Relaxed structures from a DFT study of an adlayer of CH2CHCH2 on Al-terminated Ni2Al3(10-11)

They can include metastable forms and reference structures, such as a clean host or a free molecule. Learned potentials proposed many of the starting structures, and made any amorphous part.

A slab (Al60C18H30Ni30), relaxed in rev-vdW-DF2 with the first 50 atoms held:
138
Lattice="11.7163 0 0 -5.5533 10.3166 0 0 0 27.5" pbc="T T F"
Al 5.361 1.13 6
Al 1.908 3.193 6
Al -1.546 5.256 6
Al 6.716 7.32 6
Al 3.262 9.383 6
Al 2.685 0.572 6.108
Al 8.154 1.882 6.054
Al -0.769 2.635 6.108
Al 4.7 3.946 6.054
Al 7.493 4.698 6.108
Al 1.246 6.009 6.054
Al 4.039 6.762 6.108
Al -2.208 8.072 6.054
Al 0.585 8.825 6.108
Al 6.055 10.136 6.054
Ni 9.837 0.777 7.418
Ni 6.383 2.841 7.418
Ni 2.929 4.904 7.418
Ni -0.524 6.967 7.418
Ni -3.978 9.031 7.418
Ni 7.162 0.221 7.528
Ni 3.708 2.284 7.528
Ni 0.254 4.348 7.528
Ni -3.2 6.411 7.528
Ni 5.063 8.474 7.528
Al 2.598 0.427 8.839
Al -0.856 2.49 8.839
Al 7.407 4.553 8.839
Al 3.953 6.617 8.839
Al 0.499 8.68 8.839
Al 5.391 1.179 8.892
Al 8.184 1.932 8.946
Al 1.937 3.243 8.892
Al 4.73 3.995 8.946
Al -1.517 5.306 8.892
Al 1.276 6.059 8.946
Al 6.746 7.369 8.892
Al -2.178 8.122 8.946
Al 3.292 9.433 8.892
Al 6.085 10.185 8.946
Ni 7.074 0.074 10.257
Ni 3.62 2.138 10.257
Ni 0.166 4.201 10.257
Ni -3.287 6.264 10.257
Ni 4.975 8.328 10.257
Ni 0.945 1.582 10.366
Ni 9.207 3.645 10.366
Ni 5.753 5.708 10.366
Ni 2.299 7.771 10.366
Ni -1.155 9.835 10.366
Al 5.433 1.28 11.643
Al 1.986 3.347 11.647
Al 2.624 0.486 11.727
Al 8.104 1.802 11.736
Al -0.821 2.538 11.744
Al 4.658 3.868 11.72
Al 1.176 5.94 11.677
Al 3.979 6.668 11.734
Al -2.264 7.962 11.689
Al 3.352 9.513 11.678
Al 6.013 10.05 11.672
Al 7.45 4.619 11.781
Al -1.497 5.347 11.797
Al 6.778 7.412 11.783
Al 0.554 8.735 11.754
Ni -1.221 9.698 13.022
Ni 0.855 1.398 13.171
Ni 6.435 2.927 13.235
Ni 9.131 3.488 13.226
Ni 3.017 5.034 13.228
Ni 5.654 5.553 13.205
Ni -0.478 7.065 13.216
Ni 2.189 7.603 13.175
Ni -3.914 9.142 13.201
Ni 9.904 0.914 13.256
Al 5.525 1.036 14.207
Al 1.98 3.2 14.217
Al 3.169 9.475 14.264
Al 2.77 0.589 14.542
Al -1.518 5.313 14.515
Al 6.745 7.362 14.482
Al 5.929 9.939 14.55
Al -0.689 2.642 14.599
Al 7.414 4.583 14.618
Al 1.159 5.823 14.564
Al 4.038 6.834 14.571
Al -2.232 8.114 14.618
Al 4.609 3.803 14.714
Al 0.529 8.755 14.654
Al 8.107 1.799 14.782
C 3.457 0.164 16.425
C 7.902 5.397 16.414
C -2.291 5.485 16.406
C 7.21 6.752 16.381
C -1.775 8.987 16.437
C -0.289 8.703 16.541
H 4.357 0.753 16.676
C -0.166 2.281 16.687
H 0.921 2.424 16.725
H 5.366 2.544 16.666
C 4.843 3.517 16.738
C 1.437 5.747 16.745
C 3.744 6.761 16.678
C 6.205 10.06 16.721
C 8.043 2.079 16.809
H 6.196 6.647 16.798
C 2.334 6.816 16.85
H -4.424 10.023 16.765
C 11.09 0.954 16.91
H -1.873 4.578 16.877
H 1.842 4.743 16.884
H 4.215 5.812 16.948
H -0.145 7.68 16.912
H 7.319 2.877 17.009
H -1.913 6.341 16.992
H -3.994 7.514 16.992
H 1.902 7.814 16.979
H 9.017 2.517 17.085
H 5.584 4.223 17.15
H 0.42 5.886 17.123
H 4.276 7.636 17.067
H 5.709 9.161 17.095
H 2.725 0.444 17.2
H 10.032 0.86 17.152
H -0.705 3.055 17.245
H -2.342 8.479 17.236
H 0.227 9.402 17.218
H 7.558 4.807 17.281
H 2.948 2.624 17.389
H 2.713 10.296 17.51
C 7.714 0.918 17.68
C 3.716 3.351 17.683
C 6.782 0.911 18.645
H 6.185 1.798 18.873
C 3.567 3.973 18.861
H 6.583 0.018 19.24
H 4.304 4.694 19.225
H 2.699 3.789 19.497

A slab (Al60C24H40Ni30), relaxed in rev-vdW-DF2 with the first 50 atoms held:
154
Lattice="11.7163 0 0 -5.5533 10.3166 0 0 0 27.5" pbc="T T F"
Al 5.361 1.13 6
Al 1.908 3.193 6
Al -1.546 5.256 6
Al 6.716 7.32 6
Al 3.262 9.383 6
Al 2.685 0.572 6.107
Al 8.154 1.882 6.054
Al -0.769 2.635 6.107
Al 4.7 3.946 6.054
Al 7.493 4.698 6.107
Al 1.246 6.009 6.054
Al 4.039 6.762 6.107
Al -2.208 8.072 6.054
Al 0.585 8.825 6.107
Al 6.055 10.136 6.054
Ni 9.837 0.777 7.418
Ni 6.383 2.841 7.418
Ni 2.929 4.904 7.418
Ni -0.524 6.967 7.418
Ni -3.978 9.031 7.418
Ni 7.162 0.221 7.528
Ni 3.708 2.284 7.528
Ni 0.254 4.348 7.528
Ni -3.2 6.411 7.528
Ni 5.063 8.474 7.528
Al 2.598 0.427 8.839
Al -0.856 2.49 8.839
Al 7.407 4.553 8.839
Al 3.953 6.617 8.839
Al 0.499 8.68 8.839
Al 5.391 1.179 8.892
Al 8.184 1.932 8.946
Al 1.937 3.243 8.892
Al 4.73 3.995 8.946
Al -1.517 5.306 8.892
Al 1.276 6.059 8.946
Al 6.746 7.369 8.892
Al -2.178 8.122 8.946
Al 3.292 9.433 8.892
Al 6.085 10.185 8.946
Ni 7.074 0.074 10.257
Ni 3.62 2.138 10.257
Ni 0.166 4.201 10.257
Ni -3.287 6.264 10.257
Ni 4.975 8.328 10.257
Ni 0.945 1.582 10.366
Ni 9.207 3.645 10.366
Ni 5.753 5.708 10.366
Ni 2.299 7.771 10.366
Ni -1.155 9.835 10.366
Al 5.475 1.268 11.623
Al -1.478 5.42 11.636
Al -2.299 8.016 11.621
Al 8.138 1.785 11.695
Al 1.976 3.33 11.67
Al 4.633 3.864 11.717
Al 7.429 4.607 11.74
Al 1.23 5.92 11.689
Al 0.545 8.755 11.704
Al 6.007 10.028 11.726
Al 2.615 0.507 11.794
Al -0.791 2.541 11.759
Al 3.994 6.682 11.782
Al 6.775 7.383 11.823
Al 3.327 9.498 11.78
Ni 9.151 3.531 13.126
Ni -0.428 7.079 13.098
Ni -1.291 9.657 13.114
Ni 9.925 0.911 13.225
Ni 0.848 1.381 13.249
Ni 6.427 2.913 13.2
Ni 5.631 5.53 13.204
Ni 2.213 7.649 13.16
Ni 2.989 4.999 13.265
Ni -3.961 9.099 13.289
Al 5.17 1.229 14.187
Al 2.06 3.12 14.245
Al -1.422 5.271 14.217
Al -2.323 7.777 14.364
Al 7.456 4.625 14.516
Al 6.53 7.429 14.539
Al 0.5 8.829 14.451
Al 3.349 9.389 14.474
Al 8.13 1.865 14.554
Al 1.174 5.999 14.64
Al -0.755 2.648 14.663
Al 3.939 6.636 14.738
Al 2.64 0.378 14.756
Al 4.695 3.81 14.785
Al 5.927 10.107 14.82
C -2.39 6.243 15.865
H -1.53 5.61 16.2
C 8 5.579 16.197
C 0.955 9.566 16.244
C 2.386 10.066 16.254
C 8.01 1.251 16.423
C 6.962 6.668 16.382
H -2.189 7.116 16.535
H 4.189 0.979 16.641
C 0.962 5.792 16.648
H 2.793 7.611 16.638
C 3.213 0.474 16.733
H 1.54 2.685 16.73
C -0.666 2.844 16.697
H 0.242 4.967 16.65
C 3.796 7.167 16.733
H 4.514 7.995 16.703
H 0.272 10.298 16.699
C 4.563 3.795 16.826
H 1.933 5.294 16.818
H 6.027 6.245 16.764
H 0.836 8.649 16.845
H -4.892 9.166 16.906
C 6.203 10.076 16.871
H 8.909 1.55 16.974
H 7.148 1.657 16.965
H 10.611 1.878 16.996
H 3.516 3.466 16.959
H 2.98 9.564 17.028
H 0.735 0.585 17.066
H -1.373 3.593 17.099
H 4.584 4.864 17.061
H 8.096 4.91 17.073
H 7.312 7.42 17.112
H -1.375 8.861 17.166
H 2.576 1.178 17.284
C 0.67 2.937 17.361
C -2.17 9.538 17.504
C 5.427 3.084 17.795
C 0.659 6.64 17.821
H 5.273 2.003 17.892
H 4.509 9.187 17.98
C 5.235 9.997 17.998
C 3.872 6.512 18.066
H 1.42 7.364 18.13
H 3.074 5.807 18.315
H -1.203 5.793 18.454
C 0.934 3.274 18.628
C 6.336 3.644 18.608
H 6.516 4.72 18.615
C -0.412 6.529 18.626
C -2.858 9.177 18.598
H 5.614 7.438 18.9
H 1.959 3.305 19.007
C 4.778 6.749 19.029
H -3.642 9.807 19.024
C 10.758 0.449 19.098
H -2.651 8.233 19.104
H -0.254 1.262 19.266
H 6.917 3.035 19.304
H 0.142 3.559 19.325
H -0.52 7.168 19.503
H 10.017 0.258 19.877
H 4.707 6.236 19.99

A slab (Al60C24H40Ni30), relaxed in rev-vdW-DF2 with the first 50 atoms held:
154
Lattice="11.7163 0 0 -5.5533 10.3166 0 0 0 27.5" pbc="T T F"
Al 5.361 1.13 6
Al 1.908 3.193 6
Al -1.546 5.256 6
Al 6.716 7.32 6
Al 3.262 9.383 6
Al 2.685 0.572 6.107
Al 8.154 1.882 6.054
Al -0.769 2.635 6.107
Al 4.7 3.946 6.054
Al 7.493 4.698 6.107
Al 1.246 6.009 6.054
Al 4.039 6.762 6.107
Al -2.208 8.072 6.054
Al 0.585 8.825 6.107
Al 6.055 10.136 6.054
Ni 9.837 0.777 7.418
Ni 6.383 2.841 7.418
Ni 2.929 4.904 7.418
Ni -0.524 6.967 7.418
Ni -3.978 9.031 7.418
Ni 7.162 0.221 7.528
Ni 3.708 2.284 7.528
Ni 0.254 4.348 7.528
Ni -3.2 6.411 7.528
Ni 5.063 8.474 7.528
Al 2.598 0.427 8.839
Al -0.856 2.49 8.839
Al 7.407 4.553 8.839
Al 3.953 6.617 8.839
Al 0.499 8.68 8.839
Al 5.391 1.179 8.892
Al 8.184 1.932 8.946
Al 1.937 3.243 8.892
Al 4.73 3.995 8.946
Al -1.517 5.306 8.892
Al 1.276 6.059 8.946
Al 6.746 7.369 8.892
Al -2.178 8.122 8.946
Al 3.292 9.433 8.892
Al 6.085 10.185 8.946
Ni 7.074 0.074 10.257
Ni 3.62 2.138 10.257
Ni 0.166 4.201 10.257
Ni -3.287 6.264 10.257
Ni 4.975 8.328 10.257
Ni 0.945 1.582 10.366
Ni 9.207 3.645 10.366
Ni 5.753 5.708 10.366
Ni 2.299 7.771 10.366
Ni -1.155 9.835 10.366
Al -1.477 5.413 11.645
Al -2.297 8.009 11.624
Al 5.44 1.233 11.705
Al 8.122 1.782 11.704
Al -0.796 2.541 11.743
Al 1.99 3.328 11.66
Al 4.652 3.846 11.715
Al 7.416 4.591 11.739
Al 1.234 5.912 11.697
Al 0.526 8.724 11.663
Al 6.004 10.029 11.714
Al 2.604 0.494 11.765
Al 3.998 6.678 11.776
Al 6.779 7.383 11.81
Al 3.319 9.501 11.78
Ni 9.163 3.552 13.109
Ni -0.425 7.061 13.111
Ni -1.299 9.667 13.105
Ni 9.934 0.912 13.213
Ni 0.854 1.403 13.219
Ni 6.436 2.867 13.243
Ni 5.624 5.521 13.197
Ni 2.225 7.64 13.171
Ni 3.009 5.006 13.271
Ni -3.96 9.114 13.287
Al 1.971 3.197 14.237
Al -1.429 5.283 14.238
Al 5.439 1.033 14.345
Al 0.536 8.804 14.337
Al -2.317 7.797 14.365
Al 7.432 4.623 14.5
Al 6.534 7.436 14.505
Al 3.346 9.393 14.479
Al 8.218 1.937 14.585
Al -0.74 2.683 14.627
Al 2.671 0.48 14.674
Al 4.68 3.739 14.742
Al 1.193 5.965 14.672
Al 3.96 6.645 14.761
Al 5.934 10.123 14.786
C -2.424 6.223 15.862
C 0.842 10.07 15.915
C 7.951 5.586 16.171
C 2.344 10.129 16.165
H -1.597 5.585 16.273
C 8.297 1.254 16.43
C 6.953 6.705 16.352
H 0.46 9.108 16.36
H -2.276 7.125 16.506
H 5.841 0.463 16.567
C 3.083 0.68 16.682
H 3.997 1.292 16.665
C -0.439 2.874 16.657
C 0.988 5.923 16.712
H 2.773 7.57 16.698
H 4.435 8.148 16.723
H 9.325 1.29 16.801
H -0.492 1.79 16.835
C 4.577 3.795 16.788
H 0.255 5.108 16.771
H 6.016 6.323 16.766
C 3.82 7.24 16.75
H 6.347 8.873 16.844
C 6.108 9.946 16.843
H 0.607 3.152 16.881
H 0.9 0.131 17.024
H 3.523 3.508 16.973
H 4.642 4.873 16.98
H -1.399 9.124 16.973
H 2.577 9.484 17.029
H 8.021 4.933 17.056
H 1.917 5.508 17.123
H 7.354 7.448 17.067
H 2.336 1.313 17.191
H 7.643 1.742 17.169
H -0.589 7.307 17.263
H 9.266 3.329 17.398
C -2.202 9.733 17.405
C 0.443 7.041 17.515
C -1.391 3.523 17.59
C 5.466 3.094 17.745
H 5.356 2.005 17.825
C 5.218 10.197 18.007
C 4.016 6.582 18.068
H 4.278 9.641 18.05
H 3.322 5.778 18.329
C 0.977 7.737 18.535
C -2.795 9.246 18.506
C 6.359 3.665 18.569
H 6.496 4.747 18.604
C -1.092 4.268 18.666
H 1.976 7.555 18.93
H 5.639 7.721 18.873
H -2.488 8.286 18.927
H -0.064 4.497 18.955
C 4.91 6.921 19.012
H 0.392 8.522 19.021
H -3.595 9.778 19.025
C 11.055 0.67 19.055
H 0.255 1.264 19.107
H 6.961 3.061 19.251
H -1.882 4.668 19.305
H 10.361 0.769 19.891
H 4.93 6.396 19.968

A slab (Al60C24H40Ni30), relaxed in rev-vdW-DF2 with the first 50 atoms held:
154
Lattice="11.7163 0 0 -5.5533 10.3166 0 0 0 27.5" pbc="T T F"
Al 5.361 1.13 6
Al 1.908 3.193 6
Al -1.546 5.256 6
Al 6.716 7.32 6
Al 3.262 9.383 6
Al 2.685 0.572 6.107
Al 8.154 1.882 6.054
Al -0.769 2.635 6.107
Al 4.7 3.946 6.054
Al 7.493 4.698 6.107
Al 1.246 6.009 6.054
Al 4.039 6.762 6.107
Al -2.208 8.072 6.054
Al 0.585 8.825 6.107
Al 6.055 10.136 6.054
Ni 9.837 0.777 7.418
Ni 6.383 2.841 7.418
Ni 2.929 4.904 7.418
Ni -0.524 6.967 7.418
Ni -3.978 9.031 7.418
Ni 7.162 0.221 7.528
Ni 3.708 2.284 7.528
Ni 0.254 4.348 7.528
Ni -3.2 6.411 7.528
Ni 5.063 8.474 7.528
Al 2.598 0.427 8.839
Al -0.856 2.49 8.839
Al 7.407 4.553 8.839
Al 3.953 6.617 8.839
Al 0.499 8.68 8.839
Al 5.391 1.179 8.892
Al 8.184 1.932 8.946
Al 1.937 3.243 8.892
Al 4.73 3.995 8.946
Al -1.517 5.306 8.892
Al 1.276 6.059 8.946
Al 6.746 7.369 8.892
Al -2.178 8.122 8.946
Al 3.292 9.433 8.892
Al 6.085 10.185 8.946
Ni 7.074 0.074 10.257
Ni 3.62 2.138 10.257
Ni 0.166 4.201 10.257
Ni -3.287 6.264 10.257
Ni 4.975 8.328 10.257
Ni 0.945 1.582 10.366
Ni 9.207 3.645 10.366
Ni 5.753 5.708 10.366
Ni 2.299 7.771 10.366
Ni -1.155 9.835 10.366
Al -1.481 5.414 11.637
Al -2.308 8.011 11.618
Al 0.527 8.726 11.649
Al 5.44 1.232 11.708
Al 8.122 1.783 11.706
Al 1.994 3.324 11.663
Al 4.654 3.847 11.717
Al 7.42 4.591 11.744
Al 1.236 5.91 11.69
Al 6.003 10.032 11.721
Al 2.601 0.498 11.771
Al -0.792 2.543 11.759
Al 4.001 6.674 11.772
Al 6.774 7.382 11.821
Al 3.32 9.502 11.787
Ni 9.162 3.547 13.115
Ni -0.434 7.07 13.073
Ni -1.301 9.664 13.089
Ni 9.929 0.912 13.228
Ni 0.854 1.397 13.241
Ni 6.43 2.874 13.248
Ni 5.636 5.519 13.206
Ni 2.229 7.649 13.158
Ni 3.008 5.002 13.262
Ni -3.963 9.108 13.288
Al 1.939 3.221 14.245
Al -1.399 5.267 14.219
Al 5.414 1.036 14.35
Al 0.53 8.807 14.314
Al -2.308 7.793 14.36
Al 7.458 4.632 14.517
Al 6.551 7.429 14.535
Al 3.328 9.408 14.501
Al 8.201 1.932 14.583
Al 1.174 6.001 14.639
Al 2.675 0.449 14.69
Al -0.748 2.656 14.679
Al 3.965 6.632 14.73
Al 4.683 3.745 14.754
Al 5.929 10.117 14.804
C -2.366 6.266 15.865
C 0.791 10.016 15.936
H -1.505 5.63 16.196
C 8.025 5.596 16.188
C 2.287 10.124 16.193
H 0.395 9.044 16.346
C 8.168 1.271 16.434
C 6.987 6.683 16.381
H -2.165 7.131 16.545
H 5.77 0.396 16.579
H 2.885 7.701 16.591
C 3.137 0.596 16.692
H 4.074 1.175 16.679
C -0.633 2.928 16.705
H 1.587 2.933 16.694
C 0.965 5.989 16.661
C 3.869 7.227 16.707
H 4.609 8.036 16.68
C 4.55 3.798 16.8
H 0.237 5.187 16.813
H 6.055 6.259 16.769
H 9.155 1.362 16.89
H 1.933 5.508 16.884
H 6.722 9.16 16.919
C 6.146 10.1 16.85
H 3.511 3.461 16.966
H 4.559 4.876 17.002
H 0.716 0.572 17.055
H 7.445 1.763 17.102
H -1.057 1.996 17.103
H -1.339 3.702 17.063
H 8.121 4.925 17.064
H 7.339 7.439 17.107
H -1.434 8.989 17.148
H 2.551 9.515 17.074
H 2.419 1.256 17.193
C 0.709 3.078 17.348
C -2.228 9.671 17.477
C 0.695 7.021 17.687
C 5.444 3.123 17.769
H 1.408 7.847 17.795
H 5.332 2.037 17.872
H 4.288 9.438 17.874
C 5.152 10.096 17.96
C 3.908 6.598 18.054
H 3.099 5.905 18.307
C 0.97 3.351 18.631
C 6.338 3.714 18.578
H 6.479 4.795 18.585
H -1.032 6.157 18.597
C -0.306 6.976 18.583
C -2.911 9.31 18.574
H 5.63 7.553 18.885
H 1.996 3.428 19.001
C 4.8 6.859 19.024
H -3.702 9.932 18.997
C 10.814 0.465 19.109
H -2.696 8.37 19.085
H -0.063 1.132 19.311
H 6.941 3.125 19.272
H -0.416 7.749 19.344
H 0.167 3.533 19.351
H 10.051 0.372 19.885
H 4.716 6.375 19.998

A slab (Al60C24H40Ni30), relaxed in rev-vdW-DF2 with the first 50 atoms held:
154
Lattice="11.7163 0 0 -5.5533 10.3166 0 0 0 27.5" pbc="T T F"
Al 5.361 1.13 6
Al 1.908 3.193 6
Al -1.546 5.256 6
Al 6.716 7.32 6
Al 3.262 9.383 6
Al 2.685 0.572 6.107
Al 8.154 1.882 6.054
Al -0.769 2.635 6.107
Al 4.7 3.946 6.054
Al 7.493 4.698 6.107
Al 1.246 6.009 6.054
Al 4.039 6.762 6.107
Al -2.208 8.072 6.054
Al 0.585 8.825 6.107
Al 6.055 10.136 6.054
Ni 9.837 0.777 7.418
Ni 6.383 2.841 7.418
Ni 2.929 4.904 7.418
Ni -0.524 6.967 7.418
Ni -3.978 9.031 7.418
Ni 7.162 0.221 7.528
Ni 3.708 2.284 7.528
Ni 0.254 4.348 7.528
Ni -3.2 6.411 7.528
Ni 5.063 8.474 7.528
Al 2.598 0.427 8.839
Al -0.856 2.49 8.839
Al 7.407 4.553 8.839
Al 3.953 6.617 8.839
Al 0.499 8.68 8.839
Al 5.391 1.179 8.892
Al 8.184 1.932 8.946
Al 1.937 3.243 8.892
Al 4.73 3.995 8.946
Al -1.517 5.306 8.892
Al 1.276 6.059 8.946
Al 6.746 7.369 8.892
Al -2.178 8.122 8.946
Al 3.292 9.433 8.892
Al 6.085 10.185 8.946
Ni 7.074 0.074 10.257
Ni 3.62 2.138 10.257
Ni 0.166 4.201 10.257
Ni -3.287 6.264 10.257
Ni 4.975 8.328 10.257
Ni 0.945 1.582 10.366
Ni 9.207 3.645 10.366
Ni 5.753 5.708 10.366
Ni 2.299 7.771 10.366
Ni -1.155 9.835 10.366
Al -1.481 5.417 11.64
Al -2.298 8.01 11.623
Al 5.438 1.235 11.707
Al 8.121 1.781 11.704
Al 2.001 3.324 11.653
Al 4.654 3.849 11.713
Al 7.418 4.588 11.738
Al 1.239 5.909 11.695
Al 0.532 8.731 11.661
Al 6.001 10.031 11.716
Al 2.599 0.493 11.764
Al -0.792 2.546 11.759
Al 4 6.676 11.774
Al 6.777 7.383 11.813
Al 3.318 9.498 11.788
Ni 9.161 3.546 13.107
Ni -0.417 7.067 13.091
Ni -1.294 9.671 13.098
Ni 9.926 0.909 13.223
Ni 0.842 1.401 13.23
Ni 5.638 5.519 13.202
Ni 2.23 7.639 13.182
Ni 6.423 2.876 13.253
Ni 3.013 5 13.26
Ni -3.96 9.104 13.279
Al 1.876 3.25 14.226
Al -1.374 5.252 14.219
Al 0.534 8.805 14.338
Al 5.44 1.029 14.351
Al -2.296 7.803 14.363
Al 7.469 4.632 14.501
Al 6.57 7.417 14.524
Al 3.329 9.405 14.499
Al 2.656 0.475 14.647
Al 8.192 1.934 14.575
Al -0.792 2.647 14.709
Al 4.667 3.752 14.74
Al 1.185 5.967 14.675
Al 3.98 6.637 14.73
Al 5.932 10.105 14.784
C -2.347 6.291 15.851
C 0.816 10.051 15.949
H -1.47 5.654 16.142
C 8.055 5.596 16.159
C 2.318 10.128 16.198
C 8.243 1.267 16.424
C 7.01 6.668 16.365
H 0.402 9.094 16.373
H 5.815 0.453 16.59
C 3.11 0.715 16.629
H 4.051 1.282 16.571
H -2.141 7.122 16.572
H 2.998 7.757 16.617
C 1.125 5.902 16.723
H 6.085 6.226 16.749
C 3.968 7.251 16.71
H 4.725 8.04 16.651
H 9.266 1.34 16.804
C -0.527 2.825 16.755
H 0.549 3.09 16.812
C 4.466 3.791 16.78
H 6.694 9.014 16.837
C 6.195 9.997 16.825
H 3.403 3.516 16.92
H 2.163 5.568 16.872
H 0.842 0.397 17
H 4.532 4.87 16.972
H 8.16 4.911 17.019
H 0.517 5.029 16.966
H -1.487 9.094 17.032
H 2.409 1.41 17.122
H -0.599 1.785 17.073
H 7.567 1.776 17.13
H 7.362 7.408 17.108
H 2.578 9.523 17.084
C -2.228 9.801 17.427
C 0.818 7.02 17.645
H 1.519 7.861 17.639
C -1.291 3.671 17.702
H -1.103 4.743 17.655
C 5.301 3.086 17.783
H 5.098 2.02 17.943
H 4.409 9.38 17.991
C 5.281 10.036 17.998
C 4.023 6.636 18.066
H 3.191 5.989 18.355
H 6.479 4.7 18.524
C -0.176 7.12 18.543
C 6.236 3.638 18.57
C -2.821 9.463 18.58
C 9.576 3.293 18.668
H -0.915 6.335 18.715
H 9.312 2.254 18.853
H 5.814 7.508 18.853
C 4.951 6.859 19.011
C 11.037 0.426 19.12
H -2.587 8.519 19.076
H -3.562 10.1 19.064
H 0.157 1.122 19.235
H -0.255 8.005 19.177
H 6.773 3.034 19.302
H 9.121 4.045 19.317
H 10.351 0.346 19.965
H 4.862 6.387 19.99

A slab (Al60C27H45Ni30), relaxed in rev-vdW-DF2 with the first 50 atoms held:
162
Lattice="11.7163 0 0 -5.5533 10.3166 0 0 0 27.5" pbc="T T F"
Al 5.361 1.13 6
Al 1.908 3.193 6
Al -1.546 5.256 6
Al 6.716 7.32 6
Al 3.262 9.383 6
Al 2.685 0.572 6.107
Al 8.154 1.882 6.054
Al -0.769 2.635 6.107
Al 4.7 3.946 6.054
Al 7.493 4.698 6.107
Al 1.246 6.009 6.054
Al 4.039 6.762 6.107
Al -2.208 8.072 6.054
Al 0.585 8.825 6.107
Al 6.055 10.136 6.054
Ni 9.837 0.777 7.418
Ni 6.383 2.841 7.418
Ni 2.929 4.904 7.418
Ni -0.524 6.967 7.418
Ni -3.978 9.031 7.418
Ni 7.162 0.221 7.528
Ni 3.708 2.284 7.528
Ni 0.254 4.348 7.528
Ni -3.2 6.411 7.528
Ni 5.063 8.474 7.528
Al 2.598 0.427 8.839
Al -0.856 2.49 8.839
Al 7.407 4.553 8.839
Al 3.953 6.617 8.839
Al 0.499 8.68 8.839
Al 5.391 1.179 8.892
Al 8.184 1.932 8.946
Al 1.937 3.243 8.892
Al 4.73 3.995 8.946
Al -1.517 5.306 8.892
Al 1.276 6.059 8.946
Al 6.746 7.369 8.892
Al -2.178 8.122 8.946
Al 3.292 9.433 8.892
Al 6.085 10.185 8.946
Ni 7.074 0.074 10.257
Ni 3.62 2.138 10.257
Ni 0.166 4.201 10.257
Ni -3.287 6.264 10.257
Ni 4.975 8.328 10.257
Ni 0.945 1.582 10.366
Ni 9.207 3.645 10.366
Ni 5.753 5.708 10.366
Ni 2.299 7.771 10.366
Ni -1.155 9.835 10.366
Al 8.071 1.833 11.605
Al 1.978 3.365 11.645
Al -1.443 5.392 11.642
Al 6.065 10.034 11.577
Al -0.8 2.577 11.717
Al 4.661 3.871 11.744
Al 1.22 5.941 11.692
Al -2.284 7.979 11.697
Al 0.521 8.726 11.738
Al 3.323 9.514 11.665
Al 2.635 0.485 11.779
Al 5.434 1.204 11.799
Al 7.437 4.631 11.817
Al 4.003 6.674 11.806
Al 6.753 7.389 11.862
Ni 9.912 0.878 13.044
Ni 0.834 1.42 13.09
Ni 9.136 3.442 13.139
Ni -1.278 9.67 13.143
Ni 6.39 2.935 13.25
Ni -0.475 7.039 13.198
Ni 2.195 7.619 13.203
Ni 2.987 5.033 13.275
Ni 5.672 5.552 13.333
Ni -3.879 9.04 13.267
Al 2.291 2.979 14.162
Al -1.772 5.385 14.222
Al 5.895 9.823 14.236
Al 8.004 1.62 14.313
Al 3.331 9.417 14.278
Al 5.019 1.312 14.456
Al 0.524 8.785 14.524
Al -0.786 2.478 14.571
Al 1.051 5.77 14.572
Al 6.87 7.192 14.698
Al 2.483 0.413 14.75
Al 7.531 4.436 14.777
Al 3.952 6.745 14.785
Al -2.15 8.036 14.769
Al 4.689 3.94 14.877
C 7.844 0.229 15.863
C 0.947 9.893 16.156
C 5.464 0.674 16.3
H 0.822 1.022 16.266
H 3.118 9.913 16.258
H 1.117 3.973 16.421
H 2.383 7.708 16.374
H 8.014 1.112 16.533
C -1.189 2.346 16.533
H 9.466 2.658 16.463
C 1.123 5.077 16.49
H 2.194 5.354 16.496
C 1.79 0.624 16.64
H -0.525 7.398 16.605
H 6.095 8.567 16.586
H 10.489 0.135 16.723
C 3.413 7.435 16.689
C 6.832 7.743 16.7
C -1.549 7.784 16.722
H 4.549 0.304 16.782
H 3.347 4.178 16.842
C 7.5 4.229 16.788
H -3.905 8.228 16.772
H 3.962 8.392 16.759
H 5.859 1.484 16.937
C 4.448 4.159 16.893
H -2.164 6.875 16.894
H 6.919 3.314 16.985
H 6.797 5.059 16.988
H -0.742 3.161 17.117
H 4.748 5.203 17.059
H 1.024 9.292 17.081
H -4.013 9.963 17.063
C 10.595 1.068 17.3
H 2.451 2.562 17.413
C 2.218 1.537 17.709
H -2.393 5.14 17.678
C 8.573 4.351 17.804
C 0.573 5.517 17.793
C -1.64 8.638 17.934
H 0.517 6.593 17.955
C 6.54 7.045 17.969
H 4.511 2.3 18.073
C 4.778 3.355 18.1
H 5.534 6.643 18.074
C 3.289 6.932 18.1
H -2.589 9.148 18.097
H 3.061 5.878 18.272
C 10.781 0.933 18.619
H 0.35 3.645 18.792
C 0.256 4.731 18.831
C 8.646 3.599 18.909
H 0.282 8.358 18.854
C -0.707 8.823 18.88
C 2.266 1.242 19.017
C 7.351 6.937 19.034
H 7.929 2.797 19.106
H -3.347 7.326 19.052
H 3.592 8.793 19.092
H 5.293 10.263 19.082
C 3.372 7.725 19.176
H -0.815 1.796 19.275
C 5.265 3.828 19.255
H 2.005 0.249 19.393
H 5.547 4.872 19.39
H 9.427 3.763 19.653
H -0.908 9.481 19.728
H 2.571 1.989 19.753
H -0.084 5.169 19.772
H 7.016 6.423 19.936
H 5.413 3.163 20.108
H 3.23 7.324 20.181
